GFN1-xTB (tight binding) run on NbSi₃C₄ (P3m1, no. 156) finished: density of states within about 0.4 eV of the Fermi level = 0.450 states/eV per atom